Calculated properties

GGA-PBE gives a (110)-oriented film of indium arsenide (InAs) (thickness ≈ 9 Å, Sb substituted for the outermost As) an IP of 4.45 eV.
GGA-PBE predicts that a neutral O vacancy (site 1 of 2) in CdZnSiO4 in I212121 (28-atom cell, from the pure elements) (remark: doubtful: it includes the strain energy of another functional's geometry) has an E_f of 4.27 eV.
SevenNet-l3i5 (machine-learned potential) predicts that tetragonal intermetallic MoCrAl in I4mm, tetragonal has a c44 of 74.95 GPa, a Poisson's ratio νH in the Hill approximation of 0.347, a polycrystalline longitudinal sound velocity of 5.979 km/s, a vt (polycrystal) of 2.890 km/s and a θD from elastic constants of 401.7 K.
DFT-LDA gives neutral Sn(Cu) in tetragonal CuInSn2P4 (copper indium tin phosphide) in I-4, tetragonal (vs. pure elements, 32 atoms/cell) (remark: doubtful: it includes the strain energy of another functional's geometry) an E_f of 2.48 eV.
DFT-LDA predicts that a (0001)-oriented alpha-quartz silica surface in P3121, trigonal (thickness t = 5.5 Å) has a conduction band minimum below the vacuum level of 5.04 eV. As measured, SiO2 (amorphous) has an electron affinity of 0.9 eV (298 K).
GGA-PBE predicts that a (100)-oriented orthorhombic B3N2P surface in Imm2, orthorhombic (thickness t = 8.3 Å) has a conduction band minimum below the vacuum level of 4.30 eV.
SCAN gives rhombohedral ScBiO3 (scandium bismuth oxide) in R3c, rhombohedral a calculated maximum gap around the Fermi energy of 3.396 eV and a calculated ε(lowest unoccupied) − ε(highest occupied) of 3.396 eV.
GGA-PBEsol predicts that the (10-10) surface of 2H-SiC in P63mc (10.7 Å film, hydrogen-capped) has a γ (relative to bulk and molecular H2) of 0.010 J/m².
DFT-LDA predicts that the (10-10) facet of rhombohedral MnNiS2 (manganese nickel sulfide) in R-3m, rhombohedral (thickness t = 4.8 Å) has an average nearest-neighbor distance ⟨dNN⟩ of 2.137 Å, a geometric slab thickness excluding atomic radii of 3.711 Å and a minimum atomic pair distance r_min of 2.062 Å.
HSE06@PBE gives neutral Se(Te) in hexagonal MoSeTe in P-6m2, hexagonal (biaxially strained by -0.75% in the (0001) plane, cell of 24 atoms) a calculated maximum gap around the Fermi energy of 1.027 eV and a calculated ε(lowest unoccupied) − ε(highest occupied) of 1.027 eV.
GGA-PBE gives tetragonal ordered Hf0.5Ti0.5O2 in I-4m2, tetragonal a cell volume per atom of 12.9 A^3/atom.
DFT-LDA gives a (001)-oriented film of intermetallic NaHg (thickness ≈ 8 Å, Pb substituted for the outermost Hg) a WF of 3.62 eV.
PBE0@PBE gives the (010) facet of monoclinic In4GaAlN6 (indium gallium aluminum nitride) in Cm, monoclinic (thickness t = 5.1 Å) an IP of 6.01 eV.
r²SCAN predicts that a (100)-oriented orthorhombic GeSc2SeTe3 surface in Imm2, orthorhombic (thickness t = 14.5 Å) (remark: doubtful: it includes the strain energy of another functional's geometry) has a surface energy γ of 0.15 J/m².
MACE-MPA-0 (machine-learned potential) predicts that a sheet of ScSbSTe2 in R3m (1 layer) (remark: doubtful: it includes the strain energy of another functional's geometry) has a heat of formation of -0.76 eV per atom.
GGA-PBEsol predicts that the (100) facet of tetragonal lanthanum nickel borocarbide (LaNi2B2C) in I4/mmm, tetragonal (thickness t = 3.8 Å) has a WF of 3.96 eV.